## monoclinic HfSSe2TeTi (Pm)
vdW-DF-C09 results
remark: doubtful: it includes the strain energy of another functional's geometry
enthalpy of mixing ΔH_mix from the Pm end members Hf2SSe2Te and Ti2SSe2Te: 2.137 meV/atom